Ti6ON [#163] by r2SCAN → V/N 13.6 Å3/atom
Ti16Hf16C32F [#160], no spin by r2SCAN → V/N 11.3 Å3/atom
CdTi2N [#194] by r2SCAN → V/N 14.2 Å3/atom
Ca5Al2Si3O14 [P1] by r2SCAN → V/N 13.5 Å3/atom
rock-salt barium monoxide by r2SCAN → V/N 21.3 Å3/atom
TiZr2C3 [#164] by r2SCAN → V/N 12.1 Å3/atom
Ni7PbB16O32 [#5] by r2SCAN+U → V/N 8.1 Å3/atom
Cu2Ni5V [#139] by r2SCAN → V/N 10.9 Å3/atom
Zr3InN [Cmcm] by r2SCAN → V/N 18.5 Å3/atom
Al2SrSb2O7 [#148] by r2SCAN → V/N 16.1 Å3/atom
W3Ta5 [#229], no spin by r2SCAN+rVV10 → V/N 16.9 Å3/atom
Sc3AsTe3 [#221] by r2SCAN+rVV10 → V/N 26.4 Å3/atom
Tc3Sb4 [#12] by r2SCAN → V/N 21.1 Å3/atom
In5Ir2Sr [#71] by r2SCAN → V/N 23.4 Å3/atom
Ga9Ni2Ca3 [#71] by r2SCAN → V/N 17.7 Å3/atom
Al15InCu16Se16S16 [#5] by r2SCANh → V/N 20.1 Å3/atom
Al4Gd4O11 [#6] by r2SCAN → V/N 10.8 Å3/atom
Sr4CaMg4Co3P8O32 [#1] by r2SCAN+U → V/N 12.0 Å3/atom
GaZnAgS3 [#20] by HSE06 → V/N 21.1 Å3/atom
RhCaSr2 [#62] by r2SCAN → V/N 34.5 Å3/atom
In13Co4 [#12] by r2SCAN → V/N 20.9 Å3/atom
ZnCu2SiSe3S [#8] by HSE06+D3 → V/N 19.7 Å3/atom
Hf4C3O [Cmmm] by r2SCAN → V/N 12.3 Å3/atom
TlRb4SbCl12 [#123] by r2SCAN+rVV10 → V/N 28.4 Å3/atom